Simulation summary

| Crystal | Case | Theory | Remark | Result |
|---|---|---|---|---|
| a-InGaZnO4 functionalized with OH at 6.9 groups/nm² | Al atom (in C2H6Al; bonded to 2 C, and to 2 O of the surface) of reacted AlMe3 (split into C2H6Al (on O) and CH3 (on Ga)), adsorbed at an areal density of 0.86/nm² | r2SCAN ΔSCF on r2SCAN+rVV10 geometries | its lab check passed, but had no case like this; one small patch, and a learned potential made the glass; the surface is metastable, as it has a lower form; its calibration, in a metal, may not carry over; other products may be lower | E_B(Al 2p3/2) (adsorbate-free surface E_vac = 0, calibrated to one experimental line) 77.83 eV |
| clean ruthenium (0001) surface | HfCl4 adsorbed on a full inhibitor layer of thiophene (bound by thiophene → C4H4S*; 2.5 per nm²), surface cell area 1.57 nm² | rev-vdW-DF2//r2SCAN+rVV10 | not checked against measurements | molecular ΔE_ads (negative for binding) -0.83 eV |
| Si dangling bond (backed by two Si and one O) with B in place of the Si near the interface of Al2O3 on Si(001) | 0.6 Å above the lower Si(001)/Al2O3 interface, in the Si, interface 2 | HSE | one site in one model; one charge is only metastable; a lower electronic state wasn't relaxed; this method missed its lab check | (-1/-2) charge transition level above the Si VBM 1.98 eV |
| gaseous AgBr | name: silver monobromide | B2GP-PLYP-D3(BJ)//ωB97X-D3(BJ) | includes a large, rough spin-orbit shift | vertical ionization potential 9.36 eV |
| amorphous In-Ga oxide (In:Ga = 3:1) | Ga atom (bonded to 5 O at 1.91 to 2.14 Å), defect-free, quenched sample 4 | r²SCAN | such values missed their lab check; a learned potential made the glass | ⁷¹Ga NMR quadrupolar coupling parameter C_Q 23.3 MHz; quadrupolar asymmetry 0.58 |
| single gas-phase pair of neutral Cu and Cs atoms | lowest-energy state found, with respect to the isolated atoms | scalar-relativistic LDA | not checked against measurements | potential energy of interaction with the atoms 0.3 Å apart 9530.2 eV; potential energy of interaction with the atoms 0.35 Å apart 6405.7 eV; potential energy of interaction with the atoms 0.45 Å apart 3171.2 eV; potential energy of interaction with the atoms 0.5 Å apart 2266.3 eV; potential energy of interaction with the atoms 0.6 Å apart 1245.6 eV; potential energy of interaction with the atoms 0.7 Å apart 732.4 eV |
| product-complex minimum on the gas-phase potential energy surface for the protolysis WF6 + H2O2 → W(OOH)F5 + HF | spin multiplicity 1 | r2SCAN-D4//ωB97X-D3(BJ) | not checked against measurements | 298 K enthalpy referenced to the isolated reactants -25.5 kJ mol⁻¹ |
| Hf(NEtMe)4 adsorbed on Mo(110), with half a layer of O in threefold hollows (2×1) | molecularly adsorbed at 0.55 per nm² | r2SCAN+rVV10 | at best metastable, as a reacted form is lower in r2SCAN+rVV10 | slab deformation energy 0.73 eV; adsorbate contribution to the deformation energy 2.61 eV; adsorbate-surface interaction energy relative to the deformed fragments -5.69 eV; dispersion component of the adsorption energy from the nonlocal correlation functional -1.52 eV |
| single gas-phase pair of neutral Li and Zr atoms | b = 0 trajectory on the lowest electronic state found, as a function of relative translational energy | scalar-relativistic LDA | not checked against measurements | distance of closest approach r_0 at E = 1 eV 1.735 Å; distance of closest approach r_0 at E = 3 eV 1.489 Å; distance of closest approach r_0 at E = 10 eV 1.228 Å; distance of closest approach r_0 at E = 30 eV 0.987 Å; distance of closest approach r_0 at E = 100 eV 0.714 Å; distance of closest approach r_0 at E = 300 eV 0.4991 Å |
| TiO2 in the rutile structure | (110) film strained 50% of the way to the lattice of WO2, space group Imma, the ideal rutile cell's axes a ≤ b, single domain at 0 K and fixed strain | GGA-PBEsol | the same calculation in r2SCAN+rVV10 missed its lab check; undoped rutile TiO2 comes out much too soft | minimum eigenvalue of the total (electronic + ionic) dielectric tensor 72.4; second-largest principal static dielectric constant 111; static dielectric constant κ along the highest-permittivity principal axis 178 |
| gaseous diethoxy(methyl)silane (SiHMe(OEt)2) | C atom (bonded to 3 H and C; one of 2 alike), single molecule in vacuum | r2SCAN on r2SCAN+rVV10 geometries | - | net Bader charge of the carbon atom in the ground state 0.07 e; Bader charge on core-ionised C, counting the hole's positive charge -1.11 e |
| Ge (germanium) | carbon in an interstitial position (C_{i}), experimental lattice constants, q = 0 | r²SCAN | the ground state's spin is unsure | net Bader charge of one germanium atom located 1.8 Å from the centre of the defect 0.49 e; average partial charge from Bader analysis of 2 germanium atoms 1.9 Å away from the defect center 0.43 e; average partial charge from Bader analysis of 2 germanium atoms 3.2 Å away from the defect center 0.02 e; net Bader charge of one germanium atom located 3.4 Å from the centre of the defect -0.02 e; average partial charge from Bader analysis of 3 germanium atoms 3.6 Å away from the defect center 0.00 e; net Bader charge of one germanium atom located 3.7 Å from the center of the defect, for the lower-valued of 2 kinds of site there -0.04 e |